First-principles data

We ran r²SCAN on a substitutional bromine impurity at the fluorine site (Br_F) in lanthanum sulfofluoride (LaSF) [Pnma] (1 in every 8 substituted) and found that its lattice constant a is 7.007 Å, its lattice constant b is 4.286 Å, its lattice constant c is 9.224 Å, its mean distance from the doped site to its 3 nearest neighbours is 3.032 Å and its change in volume per atom is 1.859 %. When AgCu2Al [P4mm] is calculated with r²SCAN+D3(BJ)+SOC (remark: doubtful: it includes the strain energy of another functional's geometry), the formation energy is -0.1 eV per atom. When a neutral vacancy on the tellurium sublattice (V_Te) (next to 2 Cd and 2 Zn) in Cd3ZnSe2Te2 [Pmm2] (32-atom supercell) is calculated with HSE, the mean outward shift of the defect site's first shell of neighbours is -0.138 Å and the largest shift of a host atom is 0.814 Å. We ran LDA+U on a (11-20)-oriented surface of CaZrNi2Sb2 [R3m] (film thickness 8.7 Å) and found that its ionization energy is 4.0 eV. We ran HSE on AgAl [P21/m] and found that its density of states within about 0.4 eV of the Fermi level is 0.197 states/eV per atom. When a substitutional beryllium impurity at the nickel site (Be_Ni) in dinickel orthosilicate (Ni2SiO4) [Fd-3m] (x_Be = 12.5%) is calculated with GGA-PBEsol, the calculated widest gap near the Fermi level is 0.770 eV and the calculated gap between filled and empty levels is 0.770 eV. When MgZr2In5 [Pbam] is calculated with r²SCAN+rVV10, the density of states within about 0.4 eV of the Fermi level is 0.382 states/eV per atom. We ran r²SCAN on Zr4AsSe5 [C2/m] and found that its mean distance from Se to its 3 nearest neighbours is 2.724 Å. We ran HISS on a (10-10)-oriented surface of Mg3RhCu2In3 [P-62m] (film thickness 13.1 Å) and found that its work function is 4.1 eV. When a neutral vacancy on the iron sublattice (V_Fe) in TaFeAs [Pnma] (24-atom supercell) is calculated with r²SCAN, the density of states within about 0.4 eV of the Fermi level is 0.558 states/eV per atom. We ran HSE on a (001)-oriented surface of FeAu4 [I4/mmm] (film thickness 9.9 Å) (remark: doubtful) and found that its work function is 5.0 eV. When BeZnCd2SeTe3 [Cm] is calculated with HSE, the shear modulus (Hill average) is 20.67 GPa, the Young's modulus (Hill average) is 54.15 GPa, the energy of mixing from BeZn3SeTe3 and BeCd3SeTe3 in the Cm structure is 6.542 meV/atom, the Poisson's ratio (Hill average) is 0.310, the longitudinal speed of sound in a polycrystal is 3.690 km/s and the transverse speed of sound in a polycrystal is 1.937 km/s.